Calculated properties

With Stillinger-Weber (force field), we obtain for Cd₂Hg₂STe₃ (R3m, no. 160) a wavenumber of the lowest-lying optical phonon at the Brillouin zone centre (negative if imaginary) of 30.53 cm^-1.
With SevenNet-l3i5 (machine-learned potential), we obtain for Rb₂MgCdF₆ (Fm3̄m, no. 225) a wavenumber of the lowest-lying optical phonon at the Brillouin zone centre (negative if imaginary) of 69.85 cm^-1.
Calculations on Ni₅As (C2/m, no. 12) with PBEsol yield a wavenumber of the lowest-lying optical phonon at the Brillouin zone centre (negative if imaginary) of 85.56 cm^-1.
Calculations on CaZnIn₄ (Cmcm, no. 63) with PBEsol yield a wavenumber of the lowest-lying optical phonon at the Brillouin zone centre (negative if imaginary) of 31.62 cm^-1.
With SevenNet-0 (machine-learned potential), we obtain for Sc₂Cr₂CSi₂ (C2/m, no. 12) a wavenumber of the lowest-lying optical phonon at the Brillouin zone centre (negative if imaginary) of 149.5 cm^-1.
Calculations on Ti2ZnAl (P4/mmm) with PET-OMat-S (machine-learned potential) yield a wavenumber of the lowest-lying optical phonon at the Brillouin zone centre (negative if imaginary) of 147.8 cm^-1.
With PET-OMat-S (machine-learned potential), we obtain for Hf₂CoSi₂ (C2/m, no. 12) a wavenumber of the lowest-lying optical phonon at the Brillouin zone centre (negative if imaginary) of 94.55 cm^-1.
With PBEsol, we obtain for La₅Se₄S (I4/mmm, no. 139) a wavenumber of the lowest-lying optical phonon at the Brillouin zone centre (negative if imaginary) of 35.74 cm^-1.